We ran PBE0 on As2O2S (C2/c) and found that its computed minimum vertical band gap is 3.324 eV.
We ran SevenNet-l3i5 (machine-learned potential) on Rb3O4F (I4/mmm) and found that its mean atomic volume is 21.8 Å^3/atom.